Task: estimate the DFT (r2SCAN) result for Pb5Zr2Ti3O15 (Cmm2, no. 35).
Answer: slope of wavenumber versus pressure for the highest mode at the Brillouin zone centre 6.27 cm⁻¹ per GPa, mode Grüneisen parameter of the highest-frequency zone-center phonon 0.70, pressure coefficient of the highest-frequency Raman-active mode 6.27 cm⁻¹ per GPa, bulk modulus under hydrostatic pressure 86 GPa and frequency of the highest optical mode at q = 0 neglecting LO–TO splitting 769 cm⁻¹